Computed values

We ran RPBE on TiN (space group Fm$\bar{3}$m, no. 225) (on the lattice of ZrN) and found that its density of states within about 0.2 eV of the Fermi energy is 0.632 states/eV per atom, its average electron speed at the Fermi level is 5.126 10⁵ m/s, its G$_{Hill}$ is 72.51 GPa, its VRH-averaged elastic modulus E is 167.0 GPa, its single-crystal elastic constant C11 is 126.5 GPa and its single-crystal elastic constant C12 is 56.66 GPa. When unstrained TiN (cubic, Fm-3m) is measured, the shear modulus is 192 GPa and the Young's modulus is 370 GPa.
We ran r2SCAN on Ru$_{9}$Rh (space group P$\bar{6}$m2, no. 187) (-2.4% biaxial strain in the (0001) plane) and found that its density of states within about 0.2 eV of the Fermi energy is 0.781 states/eV per atom, its strain energy is 36.98 meV/atom and its mean biaxial stress (tension positive) is -19.28 GPa.
We ran r2SCAN on PtAl2 (space group I4/mcm) and found that its density of states within about 0.2 eV of the Fermi energy is 0.369 states/eV per atom.
When Sr$_{2}$HfMnO$_{6}$ (space group P4/mmm, no. 123) (+4.5% uniaxial strain along [100]) is calculated with PBEsol (remark: not the ground state; doubtful), the density of states within about 0.2 eV of the Fermi energy is 0.199 states/eV per atom and the near-E$_{F}$ spin polarization is 87.68 %.
We ran rSCAN on Mg$_{2}$AuGe (space group F$\bar{4}$3m, no. 216) and found that its density of states within about 0.2 eV of the Fermi energy is 0.490 states/eV per atom and its average electron speed at the Fermi level is 8.388 10⁵ m/s.
We ran PBEsol on Hf$_{2}$TiVN$_{4}$ (space group P4mm, no. 99) (-3.6% uniaxial strain along [100]) and found that its density of states within about 0.2 eV of the Fermi energy is 0.497 states/eV per atom, its strain energy is 18.72 meV/atom and its uniaxial stress σ (positive in tension) is -15.71 GPa.
We ran optB86b-vdW on Ti$_{5}$C$_{2}$N$_{3}$ (space group I4/mmm, no. 139) (+1% biaxial strain in the (110) plane, other dimensions held) and found that its density of states within about 0.2 eV of the Fermi energy is 0.349 states/eV per atom.
We ran PBE on B2 NbRu (space group Pm$\bar{3}$m, no. 221) and found that its density of states within about 0.2 eV of the Fermi energy is 1.625 states/eV per atom and its average electron speed at the Fermi level is 3.035 10⁵ m/s.
We ran r2SCAN on ZrAl (space group R$\bar{3}$m, no. 166) (on the lattice of TiAl) and found that its density of states within about 0.2 eV of the Fermi energy is 0.773 states/eV per atom and its average electron speed at the Fermi level is 5.245 10⁵ m/s.
When β-tin Ge is calculated with GFN1-xTB (tight binding), the density of states within about 0.2 eV of the Fermi energy is 0.401 states/eV per atom and the average electron speed at the Fermi level is 12.49 10⁵ m/s.
When VReS₂Te₂ (space group P6̄m2) (ε_biax = -1.5% in the (0001) plane) is calculated with r²SCAN+rVV10, the density of states within about 0.2 eV of the Fermi energy is 0.476 states/eV per atom.
When TiMoSe$_{2}$Te$_{2}$ (space group P$\bar{6}$m2, no. 187) (on the lattice of WMoSe2Te2) is calculated with PBE+D3(BJ), the density of states within about 0.2 eV of the Fermi energy is 0.546 states/eV per atom.
We ran PBE on ZrNbO4 (space group P4/mmm) (+0.8% uniaxial strain along [001]) and found that its density of states within about 0.2 eV of the Fermi energy is 0.761 states/eV per atom, its strain energy is 0.820 meV/atom and its uniaxial stress σ (positive in tension) is 3.388 GPa.
When PtCu$_{4}$ (space group R$\bar{3}$m, no. 166) (+1.5% biaxial strain in the (0001) plane, other dimensions held) is calculated with PBEsol, the density of states within about 0.2 eV of the Fermi energy is 0.344 states/eV per atom, the strain energy is 7.152 meV/atom and the mean biaxial stress (tension positive) is 6.271 GPa.
We ran LDA (VWN) on Fe4Co3Ni (space group I4/mmm) (+2.4% biaxial strain in the (100) plane) and found that its density of states within about 0.2 eV of the Fermi energy is 1.161 states/eV per atom, its near-E$_{F}$ spin polarization is -72.28 % and its maximum spin magnetic moment on a single atom is 2.765 Bohr magnetons.
When YbZrS$_{2}$F$_{2}$ (space group P4mm, no. 99) is calculated with PBEsol, the density of states within about 0.2 eV of the Fermi energy is 0.069 states/eV per atom.
We ran PBEsol on CoPt2NiSi4 (space group Pm) (+1.5% biaxial strain in the (001) plane) and found that its density of states within about 0.2 eV of the Fermi energy is 0.275 states/eV per atom, its strain energy is 6.099 meV/atom and its mean biaxial stress (tension positive) is 4.733 GPa.
When Ti$_{3}$Fe$_{3}$Sn$_{2}$ (space group P$\bar{6}$m2, no. 187) is calculated with revTPSS, the density of states within about 0.2 eV of the Fermi energy is 0.999 states/eV per atom, the near-E$_{F}$ spin polarization is 2.13 % and the maximum spin magnetic moment on a single atom is 2.063 Bohr magnetons.
When TaW$_{3}$Mo$_{3}$ (space group Cm, no. 8) (-0.5% biaxial strain in the (001) plane) is calculated with LDA, the density of states within about 0.2 eV of the Fermi energy is 0.465 states/eV per atom.
We ran PBEsol on HgNO$_{3}$ (space group R3m, no. 160) and found that its density of states within about 0.2 eV of the Fermi energy is 0.231 states/eV per atom, its G$_{Hill}$ is 5.58 GPa, its VRH-averaged elastic modulus E is 15.74 GPa, its single-crystal elastic constant C11 is 57.94 GPa, its single-crystal elastic constant C12 is 40.23 GPa and its single-crystal elastic constant C13 is 18.74 GPa.
When In$_{2}$NAs (space group R3m, no. 160) is calculated with PBEsol, the density of states within about 0.2 eV of the Fermi energy is 0.185 states/eV per atom.
We ran PW91 on HfTaCSi (space group P4/mmm) and found that its density of states within about 0.2 eV of the Fermi energy is 0.394 states/eV per atom and its average electron speed at the Fermi level is 5.777 10⁵ m/s.
We ran PBE+SOC on delta-TaN (space group Fm$\bar{3}$m, no. 225) and found that its density of states within about 0.2 eV of the Fermi energy is 0.368 states/eV per atom and its average electron speed at the Fermi level is 10.01 10⁵ m/s.
When PdTaNbSe$_{6}$ (space group Cm, no. 8) (-0.75% biaxial strain in the (001) plane) is calculated with r²SCAN+rVV10, the density of states within about 0.2 eV of the Fermi energy is 0.137 states/eV per atom, the strain energy is 0.827 meV/atom and the mean biaxial stress (tension positive) is -0.827 GPa.